Simulation summary

Q: What does HSE06 give for Hf0.5Zr0.5O2 in the monoclinic P21/c phase with cation-site fractions of 12.5% Y and 6.25% Ge and a compensating O-site vacancy fraction of 3.12% (relaxed lattice parameters and positions (zero stress), one Hf13Zr13Y4Ge2O62 SQS, no configurational averaging) (remark: not checked against measurements)?
A: The calculated band gap Eg (counting any defect levels) is 5.22 eV.